Calculated properties

Formula	Case	Theory	Remark	Fluorine binding energy with respect to interstitial F 6.3 Å into amorphous InGaZnO4 (positive = bound), Fermi level at the conduction-band minimum of amorphous InGaZnO4 [eV]
near-interface Al_Ga plus F in an a-Al2O3/a-InGaZnO4 stack	2.2 Å into the amorphous InGaZnO4 from interface 1	hybrid DFT (HSE06)	one site in one model; an unsure charge correction; includes a wider rearrangement of the stack; not checked against measurements	0.29